{"formula": "heavily bismuth-doped β-Ga2O3 (C2/m) with dopants occupying 8.33% of the gallium sites (3.2×10²¹ atoms/cm³)", "case": "neutral dopant in a periodic supercell, site coordinated by 6 O, undoped r2SCAN lattice parameters, without SOC", "xc": "DFT-r2SCAN", "remark": "not checked against measurements", "shift of the valence band edge on doping (aligned at the host's cores) [eV]": -0.045, "spectral weight kept by the valence band edge [%]": 80, "share of the valence band edge on Bi [%]": 0.4}
{"formula": "Te-doped 2H-MoSe2 (P63/mmc, 6.25% of Se sites substituted, 2.0×10²¹ cm⁻³)", "case": "ordered uncharged dopants in a bulk layered crystal, r2SCAN+rVV10-optimized lattice of the undoped material, spin-orbit effects ignored", "xc": "LAK on r²SCAN+rVV10 geometries", "remark": "not checked against measurements", "shift of the valence band edge on doping (aligned at the host's cores) [eV]": 0.024, "spectral weight kept by the valence band edge [%]": 98, "share of the valence band edge on Te [%]": 1.3, "shift of the conduction band edge on doping (aligned at the host's cores) [eV]": -0.024, "spectral weight kept by the conduction band edge [%]": 98, "share of the conduction band edge on Te [%]": 3.7}
{"formula": "α-Ga2O3 (R-3c) with 1.56 at.% of the Ga sublattice occupied by In (6.5×10^20 cm^-3)", "case": "periodically repeated neutral dopants, lattice constants fixed at the undoped r2SCAN values, no SOC", "xc": "TASK on r²SCAN geometries", "remark": "not checked against measurements", "shift of the valence band edge on doping (aligned at the host's cores) [eV]": -0.001, "spectral weight kept by the valence band edge [%]": 99, "share of the valence band edge on In [%]": 1.0, "shift of the conduction band edge on doping (aligned at the host's cores) [eV]": 0.003, "spectral weight kept by the conduction band edge [%]": 100, "share of the conduction band edge on In [%]": 1.2}
{"formula": "fluorine-doped TiO2 in the anatase (I41/amd) structure (F on 1.56% of O sites, 9.1×10²⁰ F atoms per cm³)", "case": "periodically repeated neutral dopants, lattice constants fixed at the undoped r2SCAN values, no SOC", "xc": "LAK on r²SCAN geometries", "remark": "not checked against measurements", "shift of the valence band edge on doping (aligned at the host's cores) [eV]": -0.046, "spectral weight kept by the valence band edge [%]": 98, "share of the valence band edge on F [%]": 0.1, "shift of the conduction band edge on doping (aligned at the host's cores) [eV]": 0.025, "spectral weight kept by the conduction band edge [%]": 99, "share of the conduction band edge on F [%]": 0.0}
{"formula": "InSb (space group F-43m) doped with 4.5×10²⁰ cm⁻³ Pb occupying 3.12% of the In sublattice", "case": "regular array of uncharged dopant atoms, r2SCAN+rVV10-optimized cell of the undoped host, spin-orbit effects omitted", "xc": "TASK on r²SCAN geometries", "remark": "not checked against measurements; its carriers are neither clearly free nor bound", "shift of the valence band edge on doping (aligned at the host's cores) [eV]": -0.010, "spectral weight kept by the valence band edge [%]": 100, "share of the valence band edge on Pb [%]": 0.6, "spin splitting of the valence band edge (minority minus majority) [eV]": 0.014}
{"formula": "Ti-doped Si3Ge (P-4m2, 6.25% of Ge sites substituted, 7.5×10²⁰ cm⁻³)", "case": "chemically ordered alloy, periodic neutral impurities, r2SCAN lattice of the undoped host, spin-orbit coupling neglected", "xc": "HSE06 on r²SCAN geometries", "remark": "not checked against measurements", "shift of the valence band edge on doping (aligned at the host's cores) [eV]": -0.128, "spectral weight kept by the valence band edge [%]": 90, "share of the valence band edge on Ti [%]": 11, "shift of the conduction band edge on doping (aligned at the host's cores) [eV]": -0.079, "spectral weight kept by the conduction band edge [%]": 56, "share of the conduction band edge on Ti [%]": 34}
{"formula": "InSb (space group F-43m) doped with 4.5×10²⁰ cm⁻³ As occupying 3.12% of the Sb sublattice", "case": "regular array of uncharged dopant atoms, r2SCAN+rVV10-optimized cell of the undoped host, spin-orbit effects omitted", "xc": "TASK on r²SCAN geometries", "remark": "not checked against measurements", "shift of the valence band edge on doping (aligned at the host's cores) [eV]": -0.020, "spectral weight kept by the valence band edge [%]": 99, "share of the valence band edge on As [%]": 1.3, "shift of the conduction band edge on doping (aligned at the host's cores) [eV]": -0.082, "spectral weight kept by the conduction band edge [%]": 97, "share of the conduction band edge on As [%]": 2.0}
{"formula": "GaAs (F-43m) with F on 6.25% of the As sites (1.4×10²¹ cm⁻³)", "case": "ordered uncharged dopants of point symmetry mm2, r2SCAN-optimized lattice of the undoped material, spin-orbit effects ignored", "xc": "LAK on r²SCAN geometries", "remark": "not checked against measurements; the host is distorted throughout the cell", "shift of the valence band edge on doping (aligned at the host's cores) [eV]": -0.167, "spectral weight kept by the valence band edge [%]": 75, "share of the valence band edge on F [%]": 0.7, "shift of the conduction band edge on doping (aligned at the host's cores) [eV]": 0.069, "spectral weight kept by the conduction band edge [%]": 50, "share of the conduction band edge on F [%]": 0.3}
{"formula": "Pb-doped Si3Ge (P-4m2, 1.04% of Si sites substituted, 3.8×10²⁰ cm⁻³)", "case": "ordered alloy, neutral dopants (periodic supercell), site neighbored by 2 Si and 2 Ge, pristine r2SCAN lattice, site symmetry mm2, spin-orbit coupling excluded", "xc": "HSE06 on r²SCAN geometries", "remark": "not checked against measurements; another form is close in energy, and other methods may prefer it", "shift of the valence band edge on doping (aligned at the host's cores) [eV]": 0.040, "spectral weight kept by the valence band edge [%]": 96, "share of the valence band edge on Pb [%]": 3.0, "shift of the conduction band edge on doping (aligned at the host's cores) [eV]": 0.002, "spectral weight kept by the conduction band edge [%]": 99, "share of the conduction band edge on Pb [%]": 0.5}
{"formula": "cubic In2O3 (space group Ia-3) in which Y replaces 1.56% of the In atoms (4.8×10²⁰ cm⁻³)", "case": "dopants: neutral and periodic, site neighbors: 6 O, lattice: undoped r2SCAN, site symmetry: 2, SOC: off", "xc": "TASK on r²SCAN geometries", "remark": "not checked against measurements; another form is close in energy, and other methods may prefer it", "shift of the valence band edge on doping (aligned at the host's cores) [eV]": -0.008, "spectral weight kept by the valence band edge [%]": 99, "share of the valence band edge on Y [%]": 0.0, "shift of the conduction band edge on doping (aligned at the host's cores) [eV]": 0.049, "spectral weight kept by the conduction band edge [%]": 98, "share of the conduction band edge on Y [%]": 0.3}
{"formula": "In2O3 (space group Ia-3) with 4.17% of the O atoms replaced by I (1.9×10²¹ cm⁻³)", "case": "periodically repeated neutral dopants, lattice constants fixed at the undoped r2SCAN values, no SOC", "xc": "DFT-r2SCAN", "remark": "not checked against measurements", "shift of the valence band edge on doping (aligned at the host's cores) [eV]": -0.087, "spectral weight kept by the valence band edge [%]": 83, "share of the valence band edge on I [%]": 1.8, "shift of the conduction band edge on doping (aligned at the host's cores) [eV]": 0.042, "spectral weight kept by the conduction band edge [%]": 90, "share of the conduction band edge on I [%]": 2.6}
{"formula": "Si-doped γ-InSe (space group R3m), 2% Si on the In sublattice, 3.4×10²⁰ cm⁻³", "case": "3D bulk layered phase, charge-neutral ordered dopants, site bonded to 3 Se and 1 In, lower half of its layer along z, undoped r2SCAN+rVV10 cell, 3m dopant site, no spin-orbit", "xc": "LAK on r²SCAN+rVV10 geometries", "remark": "not checked against measurements; another form is close in energy, and other methods may prefer it", "shift of the valence band edge on doping (aligned at the host's cores) [eV]": -0.033, "spectral weight kept by the valence band edge [%]": 98, "share of the valence band edge on Si [%]": 0.2, "shift of the conduction band edge on doping (aligned at the host's cores) [eV]": -0.066, "spectral weight kept by the conduction band edge [%]": 97, "share of the conduction band edge on Si [%]": 1.6}
{"formula": "R3m InGaZnO4 with 11.1% of the Ga atoms replaced by As (1.4×10²¹ cm⁻³)", "case": "host crystal with unmixed Ga and Zn layers at its undoped r2SCAN lattice constants, regularly spaced neutral dopants on sites with mirror symmetry only, without spin-orbit effects", "xc": "DFT-r2SCAN", "remark": "not checked against measurements; another form is close in energy, and other methods may prefer it", "shift of the valence band edge on doping (aligned at the host's cores) [eV]": -0.010, "spectral weight kept by the valence band edge [%]": 99, "share of the valence band edge on As [%]": 0.1}
{"formula": "4H-SiC (P63mc) with a substitutional V concentration of 1.3×10²¹/cm³ (2.78% of Si lattice sites)", "case": "uncharged dopants in a regular array, each on a quasi-cubic site next to 4 carbon atoms, r2SCAN lattice as before doping, mirror-only site symmetry, SOC ignored", "xc": "LAK on r²SCAN geometries", "remark": "not checked against measurements; another form is close in energy, and other methods may prefer it", "shift of the valence band edge on doping (aligned at the host's cores) [eV]": -0.085, "spectral weight kept by the valence band edge [%]": 93, "share of the valence band edge on V [%]": 1.4, "spin splitting of the valence band edge (minority minus majority) [eV]": 0.004}
{"formula": "ZnSe (space group F-43m) doped with 6.9×10²⁰ cm⁻³ I occupying 3.12% of the Se sublattice", "case": "periodically repeated neutral dopants, lattice constants fixed at the undoped r2SCAN values, no SOC", "xc": "HSE06 on r²SCAN geometries", "remark": "not checked against measurements", "shift of the valence band edge on doping (aligned at the host's cores) [eV]": -0.053, "spectral weight kept by the valence band edge [%]": 98, "share of the valence band edge on I [%]": 1.6, "shift of the conduction band edge on doping (aligned at the host's cores) [eV]": -0.089, "spectral weight kept by the conduction band edge [%]": 99, "share of the conduction band edge on I [%]": 1.0}
{"formula": "Ge:V (Fd-3m, [V] = 6.8×10²⁰ cm⁻³, 1.56% of Ge sites)", "case": "regularly spaced neutral dopants, constrained to the pristine r2SCAN cell, no SO coupling, CBM assigned to the L point", "xc": "HSE06 on r²SCAN geometries", "remark": "not checked against measurements", "shift of the valence band edge on doping (aligned at the host's cores) [eV]": -0.063, "spectral weight kept by the valence band edge [%]": 86, "share of the valence band edge on V [%]": 7.6, "shift of the conduction band edge on doping (aligned at the host's cores) [eV]": 0.080, "spectral weight kept by the conduction band edge [%]": 88, "share of the conduction band edge on V [%]": 0.4}
{"formula": "AlN (P63mc) with Sc on 2.78% of the Al sites (1.3×10²¹ cm⁻³)", "case": "periodic array of neutral dopants, at the undoped r2SCAN lattice, no spin-orbit coupling", "xc": "DFT-r2SCAN", "remark": "not checked against measurements", "shift of the valence band edge on doping (aligned at the host's cores) [eV]": -0.047, "spectral weight kept by the valence band edge [%]": 99, "share of the valence band edge on Sc [%]": 1.2, "shift of the conduction band edge on doping (aligned at the host's cores) [eV]": 0.009, "spectral weight kept by the conduction band edge [%]": 99, "share of the conduction band edge on Sc [%]": 0.6}
{"formula": "InGaZnO4 (R3m) with H on 1% of the O sites (4.9×10²⁰ cm⁻³)", "case": "crystal with Ga and Zn in separate layers, periodic array of neutral dopants, site beside 1 Ga and 3 Zn, at the undoped r2SCAN lattice, no spin-orbit coupling", "xc": "TASK on r²SCAN geometries", "remark": "not checked against measurements", "shift of the valence band edge on doping (aligned at the host's cores) [eV]": -0.031, "spectral weight kept by the valence band edge [%]": 89, "share of the valence band edge on H [%]": 0.0, "shift of the conduction band edge on doping (aligned at the host's cores) [eV]": 0.023, "spectral weight kept by the conduction band edge [%]": 98, "share of the conduction band edge on H [%]": 0.6}
{"formula": "GaSb (space group F-43m) doped with 2.7×10²⁰ cm⁻³ Se occupying 1.56% of the Sb sublattice", "case": "regular array of uncharged dopant atoms, r2SCAN+rVV10-optimized cell of the undoped host, spin-orbit effects omitted", "xc": "TASK on r²SCAN geometries", "remark": "not checked against measurements", "shift of the valence band edge on doping (aligned at the host's cores) [eV]": -0.041, "spectral weight kept by the valence band edge [%]": 98, "share of the valence band edge on Se [%]": 0.5, "shift of the conduction band edge on doping (aligned at the host's cores) [eV]": -0.250, "spectral weight kept by the conduction band edge [%]": 53, "share of the conduction band edge on Se [%]": 3.9}
{"formula": "GaP (F-43m) with Te on 3.12% of the P sites (7.7×10²⁰ cm⁻³)", "case": "periodic array of neutral dopants, at the undoped r2SCAN lattice, no spin-orbit coupling", "xc": "DFT-r2SCAN", "remark": "not checked against measurements", "shift of the valence band edge on doping (aligned at the host's cores) [eV]": -0.031, "spectral weight kept by the valence band edge [%]": 99, "share of the valence band edge on Te [%]": 3.4, "shift of the conduction band edge on doping (aligned at the host's cores) [eV]": -0.069, "spectral weight kept by the conduction band edge [%]": 94, "share of the conduction band edge on Te [%]": 2.7}
{"formula": "ZnSe (space group F-43m) doped with 6.9×10²⁰ cm⁻³ Cl occupying 3.12% of the Se sublattice", "case": "periodically repeated neutral dopants, lattice constants fixed at the undoped r2SCAN values, no SOC", "xc": "HSE06 on r²SCAN geometries", "remark": "not checked against measurements", "shift of the valence band edge on doping (aligned at the host's cores) [eV]": -0.078, "spectral weight kept by the valence band edge [%]": 97, "share of the valence band edge on Cl [%]": 0.6, "shift of the conduction band edge on doping (aligned at the host's cores) [eV]": -0.159, "spectral weight kept by the conduction band edge [%]": 98, "share of the conduction band edge on Cl [%]": 1.5}
{"formula": "InAs (space group F-43m) doped with 2.8×10²⁰ cm⁻³ Ca occupying 1.56% of the In sublattice", "case": "regular array of uncharged dopant atoms, r2SCAN+rVV10-optimized cell of the undoped host, spin-orbit effects omitted", "xc": "DFT-r2SCAN", "remark": "not checked against measurements", "shift of the valence band edge on doping (aligned at the host's cores) [eV]": 0.013, "spectral weight kept by the valence band edge [%]": 97, "share of the valence band edge on Ca [%]": 1.1, "shift of the conduction band edge on doping (aligned at the host's cores) [eV]": 0.063, "spectral weight kept by the conduction band edge [%]": 95, "share of the conduction band edge on Ca [%]": 0.1}
{"formula": "AlAs (space group F-43m) doped with 3.4×10²⁰ cm⁻³ Te occupying 1.56% of the As sublattice", "case": "periodically repeated neutral dopants, lattice constants fixed at the undoped r2SCAN values, no SOC", "xc": "DFT-r2SCAN", "remark": "not checked against measurements", "shift of the valence band edge on doping (aligned at the host's cores) [eV]": -0.022, "spectral weight kept by the valence band edge [%]": 99, "share of the valence band edge on Te [%]": 1.0, "shift of the conduction band edge on doping (aligned at the host's cores) [eV]": -0.030, "spectral weight kept by the conduction band edge [%]": 99, "share of the conduction band edge on Te [%]": 1.6}
{"formula": "Ti-substituted 4H-SiC (P63mc, dopant concentration 7.6×10²⁰ cm⁻³, 1.56% of C positions)", "case": "uncharged dopants in a regular array, each on a quasi-cubic site next to 4 silicon atoms, r2SCAN lattice as before doping, mirror-only site symmetry, SOC ignored", "xc": "DFT-r2SCAN", "remark": "not checked against measurements", "shift of the valence band edge on doping (aligned at the host's cores) [eV]": -0.084, "spectral weight kept by the valence band edge [%]": 86, "share of the valence band edge on Ti [%]": 1.4, "shift of the conduction band edge on doping (aligned at the host's cores) [eV]": 0.067, "spectral weight kept by the conduction band edge [%]": 70, "share of the conduction band edge on Ti [%]": 16}
{"formula": "3C-SiC (F-43m) with S on 3.12% of the C sites (1.5×10²¹ cm⁻³)", "case": "periodic array of neutral dopants, at the undoped r2SCAN lattice, no spin-orbit coupling", "xc": "DFT-r2SCAN", "remark": "not checked against measurements", "shift of the valence band edge on doping (aligned at the host's cores) [eV]": -0.112, "spectral weight kept by the valence band edge [%]": 99, "share of the valence band edge on S [%]": 1.7, "shift of the conduction band edge on doping (aligned at the host's cores) [eV]": -0.181, "spectral weight kept by the conduction band edge [%]": 99, "share of the conduction band edge on S [%]": 3.1}
{"formula": "MgZnO2 (Pmc21) with Mo on 12.5% of the Mg sites (2.6×10²¹ cm⁻³)", "case": "ordered alloy, periodic array of neutral dopants, at the undoped r2SCAN lattice, site symmetry 1, no spin-orbit coupling", "xc": "TASK on r²SCAN geometries", "remark": "not checked against measurements; the host is distorted throughout the cell; another form is close in energy, and other methods may prefer it", "shift of the valence band edge on doping (aligned at the host's cores) [eV]": -0.082, "spectral weight kept by the valence band edge [%]": 72, "share of the valence band edge on Mo [%]": 0.5, "spin splitting of the valence band edge (minority minus majority) [eV]": 0.019}
{"formula": "GaAs (F-43m) with 6.25% of the As atoms replaced by Sn (1.4×10²¹ cm⁻³)", "case": "periodically repeated neutral dopants, lattice constants fixed at the undoped r2SCAN values, no SOC", "xc": "TASK on r²SCAN geometries", "remark": "not checked against measurements", "shift of the valence band edge on doping (aligned at the host's cores) [eV]": 0.397, "spectral weight kept by the valence band edge [%]": 80, "share of the valence band edge on Sn [%]": 16, "shift of the conduction band edge on doping (aligned at the host's cores) [eV]": 0.178, "spectral weight kept by the conduction band edge [%]": 90, "share of the conduction band edge on Sn [%]": 1.1}
{"formula": "2H-stacked MoSe2 (P63/mmc) in which sulfur substitutes for 1% of the selenium atoms (impurity density 3.2×10²⁰ cm⁻³)", "case": "ordered uncharged dopants in a bulk layered crystal, r2SCAN+rVV10-optimized lattice of the undoped material, spin-orbit effects ignored", "xc": "TASK on r²SCAN+rVV10 geometries", "remark": "not checked against measurements", "shift of the valence band edge on doping (aligned at the host's cores) [eV]": 0.004, "spectral weight kept by the valence band edge [%]": 100, "share of the valence band edge on S [%]": 0.3, "shift of the conduction band edge on doping (aligned at the host's cores) [eV]": 0.005, "spectral weight kept by the conduction band edge [%]": 100, "share of the conduction band edge on S [%]": 0.2}
{"formula": "InP (space group F-43m) doped with 6.1×10²⁰ cm⁻³ Hg occupying 3.12% of the In sublattice", "case": "regular array of uncharged dopant atoms, r2SCAN+rVV10-optimized cell of the undoped host, spin-orbit effects omitted", "xc": "TASK on r²SCAN geometries", "remark": "not checked against measurements", "shift of the valence band edge on doping (aligned at the host's cores) [eV]": 0.128, "spectral weight kept by the valence band edge [%]": 93, "share of the valence band edge on Hg [%]": 4.2, "shift of the conduction band edge on doping (aligned at the host's cores) [eV]": 0.032, "spectral weight kept by the conduction band edge [%]": 100, "share of the conduction band edge on Hg [%]": 1.3}
{"formula": "Zn2SnO4 (P4122) with substitutional Sb_Sn on 6.25% of Sn sites, 7.7×10²⁰ /cm³", "case": "periodically repeated neutral dopants, lattice constants fixed at the undoped r2SCAN values, no SOC", "xc": "TASK on r²SCAN geometries", "remark": "not checked against measurements", "shift of the valence band edge on doping (aligned at the host's cores) [eV]": -0.030, "spectral weight kept by the valence band edge [%]": 99, "share of the valence band edge on Sb [%]": 0.0, "shift of the conduction band edge on doping (aligned at the host's cores) [eV]": -0.122, "spectral weight kept by the conduction band edge [%]": 98, "share of the conduction band edge on Sb [%]": 4.5}
{"formula": "GaP (F-43m) with 6.25% of the Ga atoms replaced by Si (1.5×10²¹ cm⁻³)", "case": "periodically repeated neutral dopants, lattice constants fixed at the undoped r2SCAN values, no SOC", "xc": "DFT-r2SCAN", "remark": "not checked against measurements", "shift of the valence band edge on doping (aligned at the host's cores) [eV]": -0.111, "spectral weight kept by the valence band edge [%]": 97, "share of the valence band edge on Si [%]": 0.7, "shift of the conduction band edge on doping (aligned at the host's cores) [eV]": -0.156, "spectral weight kept by the conduction band edge [%]": 95, "share of the conduction band edge on Si [%]": 5.6}
{"formula": "P-doped γ-InSe (space group R3m), 2% P on the Se sublattice, 3.4×10²⁰ cm⁻³", "case": "bulk layered host, neutral dopants in periodic supercell geometry at the site neighboring 3 In (bottom half of the layer in z), lattice held at undoped r2SCAN+rVV10 values, site sym. 3m, w/o SOC", "xc": "TASK on r²SCAN+rVV10 geometries", "remark": "not checked against measurements; another form is close in energy, and other methods may prefer it", "shift of the valence band edge on doping (aligned at the host's cores) [eV]": 0.101, "spectral weight kept by the valence band edge [%]": 91, "share of the valence band edge on P [%]": 7.3, "shift of the conduction band edge on doping (aligned at the host's cores) [eV]": 0.038, "spectral weight kept by the conduction band edge [%]": 99, "share of the conduction band edge on P [%]": 0.7}